DFT results

r²SCAN run on CdMg2STe2 [C222] finished: D_calc = 4.585 g/cc, mean nearest-neighbour (NN) spacing = 2.698 angstrom, unit-cell edge length a = 4.437 angstrom, unit-cell parameter b = 7.207 angstrom, c-axis lattice parameter = 10.15 angstrom, average of the 4 shortest interatomic distances from the Mg site = 2.696 angstrom